Simulation summary

According to r²SCAN+rVV10, a shorted capacitor of wurtzite AlN (0001) between O-ended IrO2(101) electrodes (8 cation planes thick, rutile IrO2 strained to fit the film, single domain, polarized from bottom to top, with one N moved from the film's outermost layer into the electrode at the bottom interface, one per 50 Å², neutral cell, planes counted from the interface that the polarization points away from) (remark: not checked against measurements; an electrode reconstructed; the vacancy moved or changed its form; the defect is spread over several sites) has a layer-resolved out-of-plane cation–anion polar shift (cation layer 7) of 0.58 Å and a layer-resolved out-of-plane cation–anion polar shift (cation layer 8) of 0.58 Å.
According to r²SCAN+rVV10, a shorted capacitor of wurtzite GaN (0001) between Pt(111) electrodes (8 cation planes thick, fcc Pt strained to fit the film, abrupt single-domain model, planes counted from the interface that the polarization points away from) (remark: not checked against measurements) has a layer-resolved out-of-plane cation–anion polar shift (cation layer 7) of 0.64 Å and a layer-resolved out-of-plane cation–anion polar shift (cation layer 8) of 0.69 Å.
At the r²SCAN+rVV10 level, a short-circuited Pt(111)/wurtzite Al0.67Sc0.33N(0001)/Pt(111) capacitor (8 cation planes thick, ordered alloy with zigzag chains of the rarer cation, at -1% biaxial strain, fcc Pt strained to fit the film, abrupt single-domain model, planes counted from the interface that the polarization points away from) (remark: not checked against measurements) shows a layer-resolved out-of-plane cation–anion polar shift (cation layer 7) of 0.54 Å and a layer-resolved out-of-plane cation–anion polar shift (cation layer 8) of 0.60 Å.
According to r²SCAN+rVV10, a short-circuited Ni(110)/wurtzite AlN(0001)/Ni(110) capacitor (8 cation planes thick, fcc Ni strained to fit the film, abrupt single-domain model, planes counted from the interface that the polarization points away from) (remark: not checked against measurements) has a layer-resolved out-of-plane cation–anion polar shift (cation layer 7) of 0.58 Å and a layer-resolved out-of-plane cation–anion polar shift (cation layer 8) of 0.62 Å.
According to r²SCAN+rVV10, a P4mm PbZr0.5Ti0.5O3(001) ferroelectric capacitor with VO2-terminated SrVO3(001) top and bottom electrodes in short circuit (17 cation planes thick, ending in PbO, ordered alloy, cubic perovskite SrVO3 strained to fit the film, abrupt single-domain model, planes counted from the interface that the polarization points away from) (remark: not checked against measurements) has a layer-resolved out-of-plane cation–anion polar shift (cation layer 7) of 0.42 Å, a layer-resolved out-of-plane cation–anion polar shift (cation layer 8) of 0.32 Å, a layer-resolved out-of-plane cation–anion polar shift (cation layer 9) of 0.42 Å, a layer-resolved out-of-plane cation–anion polar shift (cation layer 10) of 0.32 Å, a layer-resolved out-of-plane cation–anion polar shift (cation layer 11) of 0.42 Å and a layer-resolved out-of-plane cation–anion polar shift (cation layer 12) of 0.32 Å.
At the r²SCAN+rVV10 level, a P4mm KNbO3(001) ferroelectric capacitor with NbO2-terminated SrNbO3(001) top and bottom electrodes in short circuit (17 cation planes thick, ending in KO, cubic perovskite SrNbO3 strained to fit the film, abrupt single-domain model, polarity named as it started, planes counted from the interface that the polarization points away from) (remark: not checked against measurements; the film lost most of its polarization as it relaxed) shows a layer-resolved out-of-plane cation–anion polar shift (cation layer 7) of 0.07 Å, a layer-resolved out-of-plane cation–anion polar shift (cation layer 8) of 0.08 Å, a layer-resolved out-of-plane cation–anion polar shift (cation layer 9) of 0.03 Å, a layer-resolved out-of-plane cation–anion polar shift (cation layer 10) of 0.00 Å, a layer-resolved out-of-plane cation–anion polar shift (cation layer 11) of -0.03 Å and a layer-resolved out-of-plane cation–anion polar shift (cation layer 12) of -0.08 Å.
At the r²SCAN+rVV10 level, a short-circuited IrAl/KNbO3/IrAl (001) heterostructure with Ir-terminated IrAl and with KNbO3 in the tetragonal P4mm phase (17 cation planes thick, ending in KO, CsCl-type IrAl strained to fit the film, abrupt single-domain model, planes counted from the interface that the polarization points away from) (remark: not checked against measurements; the electrode is strained by up to 6.1%) shows a layer-resolved out-of-plane cation–anion polar shift (cation layer 7) of 0.07 Å, a layer-resolved out-of-plane cation–anion polar shift (cation layer 8) of 0.11 Å, a layer-resolved out-of-plane cation–anion polar shift (cation layer 9) of 0.07 Å, a layer-resolved out-of-plane cation–anion polar shift (cation layer 10) of 0.11 Å, a layer-resolved out-of-plane cation–anion polar shift (cation layer 11) of 0.07 Å and a layer-resolved out-of-plane cation–anion polar shift (cation layer 12) of 0.11 Å.
According to r²SCAN+rVV10, a short-circuited Mo(110)/wurtzite GaN(0001)/Mo(110) capacitor (8 cation planes thick, bcc Mo strained to fit the film, abrupt single-domain model, planes counted from the interface that the polarization points away from) (remark: not checked against measurements) has a layer-resolved out-of-plane cation–anion polar shift (cation layer 7) of 0.65 Å and a layer-resolved out-of-plane cation–anion polar shift (cation layer 8) of 0.71 Å.
At the r²SCAN+rVV10 level, a P4mm BaTiO3(001) ferroelectric capacitor with RuO2-terminated SrRuO3(001) top and bottom electrodes in short circuit (17 cation planes thick, ending in BaO, at -3% biaxial strain, cubic perovskite SrRuO3 strained to fit the film, abrupt single-domain model, planes counted from the interface that the polarization points away from) (remark: not checked against measurements) shows a layer-resolved out-of-plane cation–anion polar shift (cation layer 7) of 0.18 Å, a layer-resolved out-of-plane cation–anion polar shift (cation layer 8) of 0.19 Å, a layer-resolved out-of-plane cation–anion polar shift (cation layer 9) of 0.18 Å, a layer-resolved out-of-plane cation–anion polar shift (cation layer 10) of 0.19 Å, a layer-resolved out-of-plane cation–anion polar shift (cation layer 11) of 0.18 Å and a layer-resolved out-of-plane cation–anion polar shift (cation layer 12) of 0.19 Å.
According to r²SCAN+rVV10, a P4mm PbTiO3(001) ferroelectric capacitor with SrO-terminated SrRuO3(001) top and bottom electrodes in short circuit (17 cation planes thick, ending in TiO2, cubic perovskite SrRuO3 strained to fit the film, abrupt single-domain model, with Zr in place of all the outermost cations at its top interface, polarized away from the top interface, planes counted from the interface that the polarization points away from) (remark: not checked against measurements) has a layer-resolved out-of-plane cation–anion polar shift (cation layer 7) of 0.25 Å, a layer-resolved out-of-plane cation–anion polar shift (cation layer 8) of 0.31 Å, a layer-resolved out-of-plane cation–anion polar shift (cation layer 9) of 0.25 Å, a layer-resolved out-of-plane cation–anion polar shift (cation layer 10) of 0.31 Å, a layer-resolved out-of-plane cation–anion polar shift (cation layer 11) of 0.25 Å and a layer-resolved out-of-plane cation–anion polar shift (cation layer 12) of 0.31 Å.
According to r²SCAN+rVV10, a shorted capacitor of wurtzite AlN (0001) between Ag(110) electrodes (8 cation planes thick, fcc Ag strained to fit the film, abrupt single-domain model, planes counted from the interface that the polarization points away from) (remark: not checked against measurements; the electrode is strained by up to 7.0%; an electrode reconstructed) has a layer-resolved out-of-plane cation–anion polar shift (cation layer 7) of 0.57 Å and a layer-resolved out-of-plane cation–anion polar shift (cation layer 8) of 0.60 Å.
According to r²SCAN+rVV10, a shorted capacitor of wurtzite AlN (0001) between Ti(0001) electrodes (8 cation planes thick, hcp Ti strained to fit the film, single domain, planes counted from the interface that the polarization points away from) (remark: not checked against measurements; the electrode is strained by up to 5.9%; an interface reacted) has a layer-resolved out-of-plane cation–anion polar shift (cation layer 7) of 0.62 Å and a layer-resolved out-of-plane cation–anion polar shift (cation layer 8) of -3.33 Å.